DFT results

CrIr8 (I4/mmm) by r²SCAN → magnitude of CQ(Cr) 0.180 MHz
CsHgTaCl6 (P312) by r2SCAN+rVV10 → magnitude of CQ(Hg) 26.7 MHz, highest zero-field quadrupole resonance frequency of the Hg nuclei 13.4 MHz, electric field gradient Vzz at Ta 0.26 ×10²¹ V/m², magnitude of CQ(Ta) 19.9 MHz, highest zero-field quadrupole resonance frequency of the Ta nuclei 4.26 MHz
Ba2CuAu (Pmc21) by r²SCAN → magnitude of CQ(Au) 254 MHz, highest zero-field quadrupole resonance frequency of the Au nuclei 137 MHz
La2Ni3IrGe4 (P-4m2) by r²SCAN → magnitude of CQ(Ir) 144 MHz, highest zero-field quadrupole resonance frequency of the Ir nuclei 71.8 MHz
SrIr2Al9 (P6/mmm) by r²SCAN → magnitude of CQ(Ir) 155 MHz, highest zero-field quadrupole resonance frequency of the Ir nuclei 77.3 MHz
C11H8AuCl2N (Cc) by r2SCAN+rVV10 → magnitude of CQ(Au) 279 MHz, highest zero-field quadrupole resonance frequency of the Au nuclei 144 MHz
Nb2Au2Al (Cmmm) by r²SCAN → magnitude of CQ(Au) 299 MHz, highest zero-field quadrupole resonance frequency of the Au nuclei 157 MHz
LaAuZnAl2 (I-4m2) by r²SCAN → magnitude of CQ(Au) 150 MHz, highest zero-field quadrupole resonance frequency of the Au nuclei 74.9 MHz
CaIrGa4 (Pmma) by r²SCAN → magnitude of CQ(Ir) 30.0 MHz, highest zero-field quadrupole resonance frequency of the Ir nuclei 16.7 MHz
BiIrF8 (P21/m) by r2SCAN+rVV10 → magnitude of CQ(Ir) 664 MHz, highest zero-field quadrupole resonance frequency of the Ir nuclei 332 MHz
Sc2IrPd3Si4 (P-4m2) by r²SCAN → magnitude of CQ(Ir) 129 MHz, highest zero-field quadrupole resonance frequency of the Ir nuclei 64.4 MHz
NiAuBi4 (C2/c) by r2SCAN+rVV10 → magnitude of CQ(Au) 149 MHz, highest zero-field quadrupole resonance frequency of the Au nuclei 76.3 MHz